Compound & Symmetry & System & Functional & Result \\
\hline
BaNi(TeO3)2 & P-3, trigonal & - & r²SCAN+U & formation energy per atom -1.44 eV/atom \\
BOF & Pmn21 & - & r²SCAN+D4 & layer exfoliation energy 12.8 meV Å⁻² \\
BaSn3 & I4/mmm, tetragonal & - & r²SCAN & net magnetic moment μ 0.00 Bohr magnetons per atom \\
ThRu4P12 & Im-3 & - & r²SCAN & formation energy per atom -0.78 eV/atom \\
VSiAs & P4/nmm, tetragonal & - & r²SCAN & volumetric mass density 5.98 g/cm³; E_coh 4.53 eV/atom; total density of states (TDOS) at EF 0.163 per eV per atom \\
Ta3GeC & Pnma, orthorhombic & non-spin-polarized & GGA-PBE & volumetric mass density 14.04 g/cm³; E_coh 7.63 eV/atom; total density of states (TDOS) at EF 0.37 per eV per atom \\
Li2Mg4GeAs2 & Imm2, orthorhombic & - & r²SCAN & formation energy per atom -0.69 eV/atom \\
KSb(PO4)2 & C2/m, monoclinic & - & r²SCAN & theoretical energy band gap 3.74 eV \\